First-principles data

Q: What does r2SCAN give for A15 Nb3Ge (Pm-3n) (remark: the magnetic order is undecided)?
A: The largest atomic moment is 0.09 μB, the magnetisation is 0.09 T, the size of the spin polarisation at Fermi level is 9 % and the lead of parallel spins over the best other order is 1 meV per magnetic atom.

Q: What does r2SCAN+rVV10 give for chalcopyrite As2SnZn?
A: The density is 5.55 g/cm³, the energy above competing phases is -98 meV/atom and the cohesive energy is 3.07 eV/atom.
When it is measured, the density is 5.53 g/cm³ (chalcopyrite, pycnometric).

Q: What does r2SCAN+rVV10 give for tetragonal AgAsCu2O4 (No. 140)?
A: The density is 5.45 g/cm³, the energy above competing phases is 158 meV/atom and the cohesive energy is 3.99 eV/atom.

Q: What does r2SCAN give for rhombohedral AlCu2Fe6 (No. 148)?
A: The bulk modulus is 158 GPa.

Q: What does r2SCAN give for orthorhombic RhSi3 (No. 64)?
A: The formation energy is -0.2 eV per atom.

Q: What does r2SCAN give for monoclinic Ag3GaO4Pd (No. 11) (no spin)?
A: The formation energy is -0.8 eV per atom.

Task: estimate the PET-OMat, harmonic, on a structure that the potential relaxed and DFT didn't result for trigonal CaCo3Cu5 (No. 156).
Answer: lowest optical phonon at Γ (negative if imaginary) by a learned potential 17 cm⁻¹, highest phonon at Γ without the LO shift by a learned potential 284 cm⁻¹, lowest phonon among the waves that double the cell (negative if imaginary) by a learned potential 8 cm⁻¹, most imaginary phonon (negative, or 0 if there is none) by a learned potential 0 cm⁻¹, top of the phonon spectrum by a learned potential 284 cm⁻¹ and mean phonon frequency by a learned potential 164 cm⁻¹

Q: What does r2SCAN+rVV10 give for FePdSnGeS4 (P21/c)?
A: The density is 5.63 g/cm³, the energy above competing phases is 64 meV/atom and the cohesive energy is 4.12 eV/atom.

Q: What does r2SCAN+rVV10 give for Zn3Sn3P4 (R3m)?
A: The volume is 21 Å³ per atom.

Q: What does r2SCAN give for triclinic HfLa3LiO9Ti (No. 2)?
A: The bulk modulus is 122 GPa.

Q: What does the relaxation of a second structure type (r2SCAN+rVV10) give for cubic HTi (No. 216)?
A: The calculated change of the functional's gap to the rock-salt form is 0.00 eV and the change of volume to the rock-salt form is -9.9 %.

Q: What does r2SCAN give for RaMn2N2 (I4/m)?
A: The volume is 20 Å³ per atom.